Compound  Space group  System  Functional  Remark  Result
triclinic Li8Ta2O9  P-1, triclinic  O vacancy (V_O), on the 2i (0.42, 0.36, 0.06) site  r²SCAN with HSE06 band edges  -  zero phonon line (hole capture at charge +1) 3.70 eV; relaxation energy (hole capture at charge +1) 1.46 eV; mean phonon energy (hole capture at charge +1) 66 meV; lower bound on the Huang Rhys factor (hole capture at charge +1) 22.3; classical barrier to nonradiative capture (hole capture at charge +1) 0.86 eV; emission peak if radiative (hole capture at charge +1) 2.24 eV
trigonal BiGaTeO6  P312, trigonal  H in an interstitial position (H_i)  r²SCAN with HSE06 band edges  -  zero phonon line (hole capture at charge -1) 2.12 eV; relaxation energy (hole capture at charge -1) 1.34 eV; mean phonon energy (hole capture at charge -1) 46 meV; lower bound on the Huang Rhys factor (hole capture at charge -1) 29.3; classical barrier to nonradiative capture (hole capture at charge -1) 0.11 eV; emission peak if radiative (hole capture at charge -1) 0.77 eV
cubic In4AsP3  P-43m, cubic  P vacancy (V_P)  r²SCAN+rVV10 with HSE06 band edges  -  zero phonon line (hole capture at charge -1) 0.57 eV; relaxation energy (hole capture at charge -1) 0.21 eV; mean phonon energy (hole capture at charge -1) 17 meV; lower bound on the Huang Rhys factor (hole capture at charge -1) 12.2; classical barrier to nonradiative capture (hole capture at charge -1) 0.16 eV; emission peak if radiative (hole capture at charge -1) 0.37 eV
monoclinic Hf3SnO8  P2, monoclinic  substitutional Fe impurity at the Hf site (Fe_Hf), multiplicity 1, Wyckoff letter c, fractional position 0.5, 0.5, 0  r²SCAN with HSE06 band edges  further charges may be stable  zero phonon line (electron capture at charge 0) 3.87 eV; relaxation energy (electron capture at charge 0) 1.13 eV; mean phonon energy (electron capture at charge 0) 76 meV; lower bound on the Huang Rhys factor (electron capture at charge 0) 14.8; classical barrier to nonradiative capture (electron capture at charge 0) 1.67 eV; emission peak if radiative (electron capture at charge 0) 2.75 eV